{"formula": "interstitial hydrogen near the interfaces of Si3N4 with the two polar faces of Al0.25Ga0.75N", "case": "5.4 Å deep in a-Si3N4 from interface 2 with the (000-1) N face of Al0.25Ga0.75N, coordination 1 N (q = +1), 1 Si (q = -1)", "xc": "r²SCAN", "remark": "one site in one model; not converged with the cell's size; the same calculation in HSE06 missed its lab check", "transition level above valence band of Al0.25Ga0.75N (+1/-1) [eV]": 2.73}
{"formula": "oxygen vacancy near the Al2O3/Al0.25Ga0.75N(0001) interface", "case": "1.1 Å into amorphous Al2O3 from interface 2 (N face, (000-1), of Al0.25Ga0.75N)", "xc": "r²SCAN", "remark": "one site in one model; a nearby site is lower; a lower state of another sort isn't counted; the defect moves or rebonds away from this site; a lower structure may be missing; the same calculation in HSE06 missed its lab check", "transition level above valence band of Al0.25Ga0.75N (+2/0) [eV]": 1.08}